DFT results

We ran r2SCAN+rVV10 on tetragonal (P42/nmc) HfO2:Cr with Cr at a cation-site fraction of 6.25% and compensating V_O at an O-site fraction of 1.56% (unstressed, disorder represented by a single Hf30Cr2O63 quasirandom cell) (remark: the tetragonal cell is distorted, and is tetragonal only on average) and found that its effective coordination number around Cr is 5.4, its mean bond length of chromium atoms is 1.966 Å, its effective coordination number around Hf is 6.4, its mean bond length of hafnium atoms is 2.120 Å, its effective coordination number around O is 3.2 and its mean bond length of oxygen atoms is 2.110 Å.
When polar orthorhombic (Pca21) Hf0.5Zr0.5O2 with Cr on 6.25% of the cation sites and compensating vacancies on 1.56% of the O sites (stress-free, one quasi-random Hf15Zr15Cr2O63 cell) is calculated with r2SCAN+rVV10, the effective coordination number around Cr is 5.4, the mean bond length of chromium atoms is 2.003 Å, the effective coordination number around Hf is 6.6, the mean bond length of hafnium atoms is 2.125 Å, the effective coordination number around Zr is 6.6 and the mean bond length of zirconium atoms is 2.139 Å.